Computed values

Within r²SCAN, ZnGeN<sub>2</sub> [P-62m] is found to have a ΔH<sub>f</sub> of -0.17 eV atom⁻¹.
Within RPBE, half-Heusler SnNiTi (110) is found to have a RPBE adsorption energy of H of -0.73 eV.
SnCdRhLi [F-43m] was studied in r²SCAN, where its average volume per atom equals 16.7 A^3/atom.
Within r2SCAN+rVV10, LiTlBa<sub>2</sub>Mg<sub>4</sub>Cr<sub>2</sub>O<sub>24</sub>P<sub>4</sub> (0001) [R3] is found to have an ionization potential (semilocal DFT) of 9.20 eV and an electron affinity χ from a semilocal functional of 6.31 eV.